Computed values

With HSE06, we obtain for a pair made of a niobium-for-zirconium substitution and hydrogen in an interstitial position in monoclinic ZrO2 (charge +1, spin 1/2, about C1 symmetry, nucleus: Zr with 7 O at 2.05 to 2.26 Å, 3.41 Å from the atom with the most spin) (remark: not checked against measurements) an e²qQ/h (⁹¹Zr) of -24.9 MHz and an EFG asymmetry parameter η of 0.18. With HSE06, we obtain for La on Hf's site next to Ta on Hf's site in HfZrO4 in Pc (polar orthorhombic phase, Hf and Zr in alternate (001) planes, charge +1, spin 1/2, about C1 symmetry, nucleus: Zr with 7 O at 2.03 to 2.29 Å, 4.03 Å from the atom with the most spin) (remark: a lower, rearranged state exists) an e²qQ/h (⁹¹Zr) of 24.3 MHz, an EFG asymmetry parameter η of 0.50, a Voronoi atomic spin population ρ of 0.008 electrons, a PAW-sphere s spin population of the atom of 0.002 electrons, a p-orbital spin population in the atom's PAW sphere of 0.003 electrons and a N_d↑ − N_d↓ in the atom's PAW sphere of 0.002 electrons.